crystal & system & functional & lowest As–O(carboxyl) Wiberg bond index & As–O(ligand carboxyl) Wiberg bond order (max.) & minimum arsenic–hydroxide Wiberg bond index & max. WBI(As–OH) \\
\hline
aqueous [As(C2O4)(OH)2]⁻ & seesaw, singlet, ligand bound by 2 carboxyl O; ligand, in any protonation state: oxalate & ωB97M-V/SMD//B3LYP-D4 with no outer waters & 0.17 & 0.57 & 0.77 & 0.83 \\